DFT results

PBEsol gives BaSr2ZnSi2O8 (P-3m1) (-2.25% biaxial strain parallel to (11-20)) a calculated minimum direct band gap of 4.824 eV. LDA predicts that KLiO (P4/nmm) has a calculated minimum direct band gap of 3.242 eV. HSE06 predicts that Mg2CdZn2Se5 (I-4m2) has a calculated minimum direct band gap of 2.551 eV, a m_h* (harmonic average over directions) of 0.400 m₀, a Hill shear modulus of 20.67 GPa, a modulus of elasticity (Hill average) of 55.00 GPa, a single-crystal elastic constant C11 of 87.99 GPa and a single-crystal elastic constant C12 of 27.79 GPa. HSE06 gives La4Cu4O4SSe3 (P4mm) a calculated minimum direct band gap of 2.720 eV.